formula & space group & functional & work of adhesion to Al(001) by r2SCAN [J/m²] \\
\hline
Sr2YSbO6 & P21/c & r²SCAN & 1.49 \\